Computed values

rocksalt CrC (-1.6% (110) biaxial strain) was studied in PBEsol, where its volume equals 8.1 Å^3/atom.
Within r2SCAN+SOC, GaSc<sub>2</sub>Au intermetallic [Fm-3m, no. 225] is found to have a volume of 19.2 Å^3/atom.
the cesium rubidium potassium sulfide CsRb<sub>2</sub>KS<sub>2</sub> [P-4m2, no. 115] was studied in BLYP, where its low-frequency dielectric constant equals 7.4.
TiIn<sub>3</sub> intermetallic [I4/mmm, no. 139] was studied in HSE12s, where its density of states N(E) averaged over approximately E<sub>F</sub> ± 0.2 eV equals 0.377 states/eV per atom, its average Fermi velocity equals 6.175 10⁵ m/s, its isotropic shear modulus μ (Hill approximation) equals 44.92 GPa, its Hill-averaged Young's modulus equals 114.4 GPa, its elastic modulus C<sub>11</sub> equals 137.9 GPa and its elastic modulus C<sub>12</sub> equals 81.81 GPa.
the hafnium tin selenide HfSn<sub>2</sub>Se<sub>6</sub> [C2/m, no. 12] (fixed TiSn<sub>2</sub>Se<sub>6</sub> cell) was studied in HSE12, where its computed E<sub>g</sub> (direct) equals 1.469 eV.
IrRhPt<sub>10</sub> intermetallic [C2/m, no. 12] (+3% (001) biaxial strain) was studied in HSE12, where its computed bandgap equals 0.00 eV.
Within PET-MAD-S 1.6 (machine-learned potential), Nb2Pt [I4/mcm] is found to have a volume of 17.7 Å^3/atom.
MgTi<sub>2</sub>Ta intermetallic [Cmmm, no. 65] (fixed MgSc<sub>2</sub>Ta cell) was studied in optB88-vdW, where its density of states N(E) averaged over approximately E<sub>F</sub> ± 0.2 eV equals 1.058 states/eV per atom and its average Fermi velocity equals 2.115 10⁵ m/s.
Within HSE06, Al<sub>2</sub>B<sub>2</sub>AsP<sub>3</sub> [Pm, no. 6] is found to have an average nearest-neighbor distance for phosphorus atoms of 1.990 Å and an average nearest-neighbor distance for arsenic atoms of 2.140 Å.
the molybdenum oxide MoO<sub>3</sub> [P6<sub>3</sub>, no. 173] (+1.2% (10-10) biaxial strain) was studied in HSE06, where its computed bandgap equals 3.55 eV. When unstrained MoO3 (Pnma) is measured, the band gap is 2.9 eV.
Within HSE06, PbSi<sub>6</sub>C<sub>7</sub> [R3m, no. 160] is found to have a computed bandgap of 0.88 eV.
Within PET-OMat-S (machine-learned potential), Al<sub>5</sub>N<sub>2</sub>P<sub>2</sub>Sb [R3m, no. 160] (+1.5% uniaxial deformation along [11-20]) is found to have a volume of 17.6 Å^3/atom.
Within r2SCAN, the barium indium germanide BaInGe [C2/m, no. 12] (remark: doubtful) is found to have an electrical resistivity at 300 K of 69.1 uOhm cm.
Within HSE06, AuAg<sub>2</sub>Sn intermetallic [P4/mmm, no. 123] (remark: without LO-TO splitting) is found to have a highest-frequency Γ mode without LO–TO splitting of 137 1/cm.
Zn<sub>2</sub>K<sub>2</sub>RbCsO<sub>4</sub> [Amm2, no. 38] was studied in LDA, where its volume equals 21.2 Å^3/atom.
Within PBEsol, Rb<sub>4</sub>STe [R-3m, no. 166] is found to have an elastic modulus C<sub>33</sub> of 23.51 GPa, an elastic modulus C<sub>44</sub> of 7.41 GPa, a ν (Hill average) of 0.317, an aggregate compressional wave velocity V<sub>P</sub> of 2.693 km/s, a S-wave velocity of the polycrystalline material of 1.393 km/s and a Debye temperature from elastic wave velocities of 131.8 K.